Sn4C3Ge in P3m1 by rev-vdW-DF2 → E_f 0.75 eV/atom